Simulation summary

Task: estimate the transition-state theory on rev-vdW-DF2//r²SCAN+rVV10 result for the reaction Ru(cymene)(chd·H)* + H2 → RuH(cymene)(chd·H)* + H* (with that H on an atom that held the fragment) on methylated amorphous SiO2 (a model of SiOCH), with 2.8 Si-CH3 and 1.4 OH per nm², carrying the product of O-H* + Ru(cymene)(chd) → O-Ru(cymene)(chd·H)* (10 Pa gas pressure, 1.45 nm² cell) (remark: not checked against measurements; a lower path may exist; one patch of a glass that a learned potential made; the slab may have a lower form; with estimated vibrations).
Answer: log10(k/s⁻¹) from the adsorbed state at 250 °C 1.5

Q: What does r²SCAN ΔSCF give for a tin atom occupying a zinc lattice site paired with a sulfur atom occupying an oxygen lattice site (SnZn–SO) in wurtzite zinc oxide (space group P63mc) (charge +2, atom: S with 3 Zn at 2.28 to 2.29 Å and 1 Sn at 2.41 Å, part of the defect) (remark: such values missed their lab check, which had only other elements)?
A: The S 2p core-level binding energy shift relative to substitutional S on the O site in charge state 0 is 1.33 eV, the initial-state term of ΔE_B(S 2p) (reference: S on the O site, defect charge 0) is 1.43 eV and the final-state component of the S 2p CLS (vs. S_O with q = 0) is -0.10 eV.

Q: What does optB88-vdW//rev-vdW-DF2 give for the reaction CHOH* → COH* + H* on Cu(111) (remark: the same calculation in rev-vdW-DF2 missed its lab check)?
A: The transition-state energy relative to the adsorbed reactant is 0.87 eV.

Task: estimate the PBE0-D3(BJ)//ωB97X-D3(BJ) result for the gas-phase dissociative ionization e⁻ + Mo(NtBu)Me → MoMe⁺ + NtBu + 2 e⁻ (remark: not checked against measurements).
Answer: 0 K thermochemical limit for the reaction 11.36 eV

Q: What does PW6B95-D3(BJ)//ωB97X-D3(BJ) give for the gas-phase abstraction Ir(MeCp)(chd) + CH3 → Ir(cyclo[CH2CHCHCHCHCH])(MeCp) + CH4 (chd: 1,3-cyclohexadiene) (remark: the same calculation in ωB97M-V missed its lab check on transition metals' reaction enthalpies)?
A: The H(products) − H(reactants) at 298 K is -73.3 kJ mol⁻¹.

Task: estimate the r²SCAN+rVV10 result for the reaction Si-N + NH3 → Si-NH2 + H-N of one molecule with one Si-N bond in hydrogenated a-SiCN containing 21 atom % H (Si46N32C26H28 supercell) (at one 1.73 Å bond picked as typical, with the attacked Si bonded to 1 H, 2 N and 1 C, and the leaving N to 3 Si at angles of 123° and 126° to the bond, at the transition state) (remark: the glass is a bond-switching model; the attacked bond doesn't fully break).
Answer: Bader effective charge of the Si being attacked 2.95 e, atoms-in-molecules (AIM) net charge of the leaving nitrogen -2.20 e, Bader charge q of the N from the incoming molecule -1.55 e and Bader charge q(H) of the transferred atom 0.50 e

Task: estimate the HSE06 ΔSCF on r²SCAN+rVV10 geometries result for a Cl atom (in Cl3Zr; bonded to Zr; one of 3 alike) of reacted ZrCl4 (split into Cl3FZr (with F from the slab, on F) and Cl (on Si)) on F/Si(100)-(2×1) (1 ML, one F per dimer atom) (surface coverage 0.85 nm⁻²) (remark: its lab check passed, but had no case like this; other products may be lower).
Answer: Cl 2p3/2 core-electron binding energy (CEBE) from the adsorbate-free substrate's vacuum level on a scale anchored to one measured line 204.70 eV

Task: estimate the HSE06 on r²SCAN geometries result for a Zn atom (bonded to 4 O; 2.62 Å from the defect) at interstitial H (charge -1; as a hydroxyl; nearest metals Zn at 2.4 Å, Zn at 2.5 Å, Zn at 2.5 Å, Zn at 2.6 Å and Zn at 2.7 Å) in non-crystalline In-Zn oxide of metal composition In:Zn = 1:5 (remark: such values missed their lab check; a learned potential made the glass; metals trap two of the electrons, and in HSE06 such forms are almost never as stable as charge +1; includes a lasting rearrangement of the glass; the sign means little, as η is near 1).
Answer: C_Q (e²qQ/h) of ⁶⁷Zn -13.0 MHz

Q: What does ωB97M-V//ωB97X-D3(BJ) give for the gas-phase dissociative electron attachment e⁻ + Zr(NMe2)(OH)3 → Zr(OH)3 + NMe2⁻ (remark: not checked against measurements)?
A: The 0 K thermochemical limit for the reaction is 3.18 eV.

Q: What does ωB97X-D3(BJ) give for gaseous ZnH(NHtBu)⁺ (doublet, cation of: (tert-butylamido)hydridozinc)?
A: The Zn Hirshfeld charge is 0.60 e, the partial charge (Hirshfeld) of the lone H on central Zn is -0.09 e, the Hirshfeld charge on the tert-butylamido ligand is 0.49 e, the Hirshfeld spin on Zn is 0.05, the Hirshfeld spin population on the terminal H atom bonded to the central Zn is -0.01 and the Hirshfeld spin population on the tert-butylamido ligand is 0.96.

Q: What does PBEsol on HSE06 geometries give for Au on Si's site in β-Si3N4 (space group P63/m) (charge +1, spin 1, about C1 symmetry, nucleus: N with 3 Si at 1.76 to 1.77 Å, 2.5 Å from the atom with the most spin)?
A: The isotropic part of the nitrogen-14 hyperfine tensor is 4.46 MHz, the b(¹⁴N) in A∥ = a + 2b is 4.87 MHz, the C_Q(¹⁴N) is -0.83 MHz and the net spin within the atom's Voronoi cell is 0.187 electrons.

Q: What does binary-encounter-Bethe (BEB) theory on Hartree-Fock orbitals with an ωB97M-V threshold give for gaseous MoF2Cl (name: chlorodifluoromolybdenum) (remark: not checked against measurements; Hartree-Fock's electronic state may differ from DFT's)?
A: The maximum total electron-impact ionization cross section is 8.69 Å² and the electron energy at which the ionization cross section peaks is 92 eV.

Q: What does B2GP-PLYP-D3(BJ)//ωB97X-D3(BJ) give for gaseous GaMe(NMe3) (name: methyl(trimethylamine)gallium) (remark: not checked against measurements)?
A: The vertical ionisation energy (VIE) is 6.80 eV and the IP_ad is 6.28 eV.

Q: What does r²SCAN+rVV10//rev-vdW-DF2 give for AlH3 adspecies on the Al termination of Al3Ti(110) (remark: the same calculation in rev-vdW-DF2 missed its lab check)?
A: The adsorption energy E_ads (negative = bound) is -2.20 eV and the energy of formation from Al(s) and H2(g) is -0.66 eV.

Q: What does PBEsol at r²SCAN's lattice give for interstitial O next to interstitial O in InGaZnO4 (space group P2/m) (Ga and Zn ordered in rows, charge -2, C1 symmetry) (remark: the structure may be metastable in r2SCAN; may depend on the cell's size and k-points)?
A: The d(O–O) at the defect is 1.482 Å and the average O–Ga distance over 2 Ga neighbors of the defect O atom closest to Ga is 1.851 Å.

Task: estimate the r²SCAN+rVV10//rev-vdW-DF2 result for an adlayer of dmbd on Ru/Si-terminated CsCl-type RuSi(110) (1.7 nm² cell, dmbd: 2,3-dimethylbutadiene) (remark: not checked against measurements; a forced packing, past saturation).
Answer: mean energy of adsorption per adsorbed species at 2.9 nm⁻² (more negative = stronger binding, zero = unbound) -0.79 eV and mean energy of adsorption per adsorbed species at 4.1 nm⁻² (more negative = stronger binding, zero = unbound) -0.15 eV

Q: What does harmonic transition-state theory on RPBE//rev-vdW-DF2 give for the splitting of surface-bound Si2H6 into 2 surface-bound SiH3 fragments on molybdenum(110) with a pre-existing fluorine coverage of 7.1 atoms per nm² (in-plane cell area 1.12 nm²) (remark: the layer rearranges into a higher form than its reference, and a lower one may exist; an adsorbed state may be short-lived; further bonds break past the saddle)?
A: The log10 of the reverse rate coefficient in s⁻¹ per surface site at 300 °C, for unit coverages of the reacting species is 5.3.

Task: estimate the r²SCAN result for titanium diffusion via vacancies in tetragonal dititanium nitride (space group P42/mnm) (host-atom diffusion) (remark: not checked against measurements; activation energies built on it missed their lab check).
Answer: barrier to long-range 3D migration 2.41 eV

Task: estimate the r²SCAN-D4//ωB97X-D3(BJ) result for the gas-phase dissociation SiF4(PMe3) → SiF4 + PMe3 (remark: not checked against measurements).
Answer: bond dissociation energy at 0 K 0.29 eV

Task: estimate the LDA result for ZnO (wurtzite), Mg content 58.3% of cation sites (stress-free, single Mg28Zn20O48 special quasirandom structure, lowest-barrier path found without constraints for polarization reversal in 48 formula units) (remark: not checked against measurements; its saddle is one of uniform reversal).
Answer: ferroelectric switching energy barrier 22.8 meV per formula unit

Q: What does r²SCAN with semicore states give for an In atom (bonded to 5 O at 2.08 to 2.19 Å) in non-crystalline In-Ga oxide of metal composition In:Ga = 3:1 (defect-free, melt-quenched sample 1) (remark: such values missed their lab check, which had only other elements; a learned potential made the glass)?
A: The ¹¹⁵In C_Q is -173 MHz.

Task: estimate the r²SCAN result for the Mo_Al + H_i defect complex in cubic aluminum (space group Fm-3m) (separated by 3.40 Å, 2 host atoms adjacent to both, 4 Al around H, 108-site supercell).
Answer: relaxation volume change ΔV_rel on pairing -0.2 Å³, maximum host-atom displacement 0.14 Å, partial charge on molybdenum from Bader analysis -1.98 e, minimum Mo-Al distance 2.76 Å, Mo off-site displacement 0.01 Å and partial charge on hydrogen from Bader analysis -1.16 e

Task: estimate the HSE06 + Boltzmann transport with a constant mean free path result for hexagonal Pd5Sr (space group P6/mmm) (r²SCAN geometry) (remark: not checked against measurements).
Answer: three-axis-averaged transverse orbital Δρ/ρ(0) at Bℓ = 100 T nm (ℓ the mean free path) 2.3 %, three-axis-averaged transverse orbital Δρ/ρ(0) at Bℓ = 1000 T nm (ℓ the mean free path) 44 %, ordinary (orbital) longitudinal magnetoresistance averaged over three axes at a field–mean-free-path product of 100 T nm 1.3 % and ordinary (orbital) longitudinal magnetoresistance averaged over three axes at a field–mean-free-path product of 1000 T nm 17 %

Task: estimate the RPBE + a Boltzmann size-effect model result for tetragonal Cu2ScSi2 (space group I4/mmm) (orientation-averaged, single crystal, diffuse surface scattering (p = 0)) (remark: not checked against measurements; its bulk resistivity comes from a calculation that missed its lab check).
Answer: line resistivity at 295 K (5 nm CD, aspect ratio 1) 47.1 micro-ohm cm, line resistivity at 295 K (10 nm CD, aspect ratio 1) 29.0 micro-ohm cm, line resistivity at 295 K (20 nm CD, aspect ratio 1) 19.7 micro-ohm cm and line resistivity at 295 K (50 nm CD, aspect ratio 1) 14.2 micro-ohm cm